Compound	Case	Functional	Remark	Result
shorted capacitor of wurtzite Al0.67Sc0.33N (0001) on Pt(111) and under Zr-ended ZrN(111)	8 cation planes thick, ordered alloy with zigzag chains of the rarer cation, fcc Pt and rock-salt ZrN strained to fit the film, abrupt single-domain model, polarized away from the top interface	RPBE on r2SCAN+rVV10 geometries	the same calculation in HSE06 missed its lab check	electron barrier (interface that the polarization points away from) 0.88 eV; electron barrier (interface that the polarization points toward) 2.03 eV; hole barrier (interface that the polarization points away from) 2.16 eV; hole barrier (interface that the polarization points toward) 1.02 eV
a shorted capacitor of polar (Pca21) ZrO2 (111) between Ru(0001) electrodes	6 cation planes thick, hcp Ru strained to fit the film, abrupt single-domain model, polarization counted from cubic fluorite, with 1/2 O removed and 1/2 F added for each outermost cation at its top interface, polarized toward the top interface	LDA on r2SCAN+rVV10 geometries	the same calculation in HSE06 missed its lab check	electron barrier (interface that the polarization points away from) 1.30 eV; electron barrier (interface that the polarization points toward) 1.42 eV; hole barrier (interface that the polarization points away from) 2.45 eV; hole barrier (interface that the polarization points toward) 2.33 eV
short-circuited Al(001)/BaTiO3(001)/Al(001) capacitor with a tetragonal P4mm film	16 cation planes thick, ending in TiO2 below and BaO above, fcc Al strained to fit the film, started as one domain, polarized away from the top interface	r2SCAN+rVV10	the same calculation in HSE06 missed its lab check; an electrode reconstructed; carriers spilled into the film in r2SCAN+rVV10, so barriers and fields reflect a pinned band edge, not the interface	electron barrier (interface that the polarization points away from) -0.41 eV; electron barrier (interface that the polarization points toward) -0.12 eV; hole barrier (interface that the polarization points away from) 2.63 eV; hole barrier (interface that the polarization points toward) 2.34 eV
short-circuited Re/wz-ZnO/Re heterostructure with all layers (0001)-oriented	8 cation planes thick, hcp Re strained to fit the film, single domain	PBEsol on r2SCAN+rVV10 geometries	the same calculation in HSE06 missed its lab check; an interface reacted; a band edge is near the Fermi level in r2SCAN+rVV10, so carriers may spill into the film	electron barrier (interface that the polarization points away from) -0.96 eV; electron barrier (interface that the polarization points toward) -0.25 eV; hole barrier (interface that the polarization points away from) 1.66 eV; hole barrier (interface that the polarization points toward) 0.96 eV
short-circuited Ni(001)/PbZr0.5Ti0.5O3(001)/Ni(001) capacitor with a tetragonal P4mm film	17 cation planes thick, ending in (Zr,Ti)O2, ordered alloy, fcc Ni strained to fit the film, abrupt single-domain model	r2SCAN+rVV10	the same calculation in HSE06 missed its lab check; carriers spilled into the film in r2SCAN+rVV10, so barriers and fields reflect a pinned band edge, not the interface	electron barrier (interface that the polarization points away from) 1.48 eV; electron barrier (interface that the polarization points toward) -0.21 eV; hole barrier (interface that the polarization points away from) 1.35 eV; hole barrier (interface that the polarization points toward) 3.05 eV
short-circuited metal-insulator-metal stack (metal: Mo(110), insulator: wurtzite Zn0.67Mg0.33O(0001))	8 cation planes thick, ordered alloy with zigzag chains of the rarer cation, bcc Mo strained to fit the film, single domain	PBEsol on r2SCAN+rVV10 geometries	the same calculation in HSE06 missed its lab check; the electrode is strained by up to 5.3%; an interface reacted; carriers spilled into the film in r2SCAN+rVV10, so barriers and fields reflect a pinned band edge, not the interface	electron barrier (interface that the polarization points away from) -0.69 eV; electron barrier (interface that the polarization points toward) -0.17 eV; hole barrier (interface that the polarization points away from) 2.30 eV; hole barrier (interface that the polarization points toward) 1.78 eV
a shorted capacitor of polar (Pca21) Hf0.5Zr0.5O2 (111) between Ir(111) electrodes	6 cation planes thick, ordered alloy, fcc Ir strained to fit the film, abrupt single-domain model, polarization counted from cubic fluorite, with 1/2 O added for each outermost cation at its top interface, polarized away from the top interface	LDA on r2SCAN+rVV10 geometries	the same calculation in HSE06 missed its lab check	electron barrier (interface that the polarization points away from) 2.46 eV; electron barrier (interface that the polarization points toward) 1.93 eV; hole barrier (interface that the polarization points away from) 1.48 eV; hole barrier (interface that the polarization points toward) 2.01 eV
a shorted capacitor of wurtzite ZnO (0001) between C-ended TaC(111) electrodes	8 cation planes thick, rock-salt TaC strained to fit the film, abrupt single-domain model	r2SCAN+rVV10	the same calculation in HSE06 missed its lab check; carriers spilled into the film in r2SCAN+rVV10, so barriers and fields reflect a pinned band edge, not the interface	electron barrier (interface that the polarization points away from) -1.26 eV; electron barrier (interface that the polarization points toward) 0.62 eV; hole barrier (interface that the polarization points away from) 2.43 eV; hole barrier (interface that the polarization points toward) 0.56 eV
shorted capacitor of monoclinic (P21/c) Hf0.5Zr0.5O2 (001) between Ni(001) electrodes	8 cation planes thick, ordered alloy, clamped to the polar phase's lattice, twofold axis a along the polar phase's long axis, fcc Ni strained to fit the film, abrupt single-domain model	HSE06 band edges on the r2SCAN+rVV10 line-up	this method missed its lab check	electron barrier (mean of both interfaces) 1.62 eV; hole barrier (mean of both interfaces) 3.85 eV
shorted capacitor of polar (Pca21) Hf0.5Zr0.5O2 (001) on Ti-ended TiN(111) and under Mo(110)	8 cation planes thick, ordered alloy, rock-salt TiN and bcc Mo strained to fit the film, abrupt single-domain model, polarization counted from cubic fluorite, polarized toward the top interface	LDA on r2SCAN+rVV10 geometries	the same calculation in HSE06 missed its lab check	electron barrier (interface that the polarization points away from) 0.80 eV; electron barrier (interface that the polarization points toward) 1.35 eV; hole barrier (interface that the polarization points away from) 3.20 eV; hole barrier (interface that the polarization points toward) 2.65 eV
a shorted capacitor of wurtzite Zn0.67Mg0.33O (0001) between Al-ended RhAl(001) electrodes	8 cation planes thick, ordered alloy with zigzag chains of the rarer cation, CsCl-type RhAl strained to fit the film, single domain	HSE06 band edges on the r2SCAN+rVV10 line-up	this method missed its lab check; the electrode is strained by up to 5.8%; an interface reacted; a band edge is near the Fermi level in r2SCAN+rVV10, so carriers may spill into the film	electron barrier (interface that the polarization points away from) -0.37 eV; electron barrier (interface that the polarization points toward) 0.23 eV; hole barrier (interface that the polarization points away from) 3.81 eV; hole barrier (interface that the polarization points toward) 3.21 eV
a shorted capacitor of wurtzite Al0.67Sc0.33N (0001) between Mo(110) electrodes	8 cation planes thick, ordered alloy with zigzag chains of the rarer cation, bcc Mo strained to fit the film, abrupt single-domain model, with 1/3 N added for each outermost cation at its top interface, polarized toward the top interface	r2SCAN+rVV10	the same calculation in HSE06 missed its lab check	electron barrier (interface that the polarization points away from) 1.05 eV; electron barrier (interface that the polarization points toward) 1.58 eV; hole barrier (interface that the polarization points away from) 2.30 eV; hole barrier (interface that the polarization points toward) 1.78 eV